DFT results

| compound | symmetry | system | theory | remark | result | lab value |
|---|---|---|---|---|---|---|
| In7Zn5 | Pmm2 | - | PET-MAD-S 1.6 (machine-learned potential) | - | volume per atom 21.4 Å^3/atom | - |
| HfZrS3Se | Pm | - | SevenNet-0+D3(BJ) (machine-learned potential) | without LO-TO splitting | maximum zone-center phonon frequency (no LO-TO splitting) 324 cm-1 | - |
| NaLiSc2S4 | P3m1 | (0001) biaxial strain, ε = -1.5% | GGA-PBEsol | - | conduction-band effective mass 0.73 m₀ | - |
| Ba2ScNbO6 | Amm2 | -4.5% biaxial strain parallel to (010), zero out-of-plane strain | GGA-PBEsol | doubtful | total (electronic + ionic) dielectric constant 44.1 | unstrained Ba2ScNbO6 (phase not stated): static permittivity = 35.7 (ceramic, microwave) |
| In3BP4 | Imm2 | (001) biaxial strain, ε = -1.2% | r²SCAN | - | longest center-to-vertex distance in the P coordination polyhedron 2.593 Å; out-of-plane strain normal to (001) 1.099 % | - |
| MgHg3S2Se2 | R3m | +2% biaxial strain parallel to (0001), zero out-of-plane strain | HSE | - | calculated E_gap 0.44 eV | - |
| Hf3Ta5N8 | Amm2 | - | WC | - | density of states within about 0.4 eV of the Fermi energy 0.324 states/eV per atom | - |
| Y4N2STe2 | C2/m | -1.6% uniaxial strain along [001] | GGA-PBEsol | - | calculated E_gap 0.56 eV | - |